Compound	Space group	Case	Functional	Theoretical VBM–CBM gap [eV]
trigonal GaAlNAs (11-20)	P3m1, No. 156	5.3 Å film	LDA	0.79